First-principles data

[r²SCAN+rVV10] polar orthorhombic (Pca21) ZrO2 with Mg on 3.12% of the cation sites and compensating vacancies on 1.56% of the O sites, clamped to the polar phase's (001) plane at 0% biaxial strain, in its own lowest orientation, one quasi-random Zr31MgO63 cell: average Bader charge of Mg = 1.77 e, average Bader charge of Zr = 2.69 e, average Bader charge of O = -1.35 e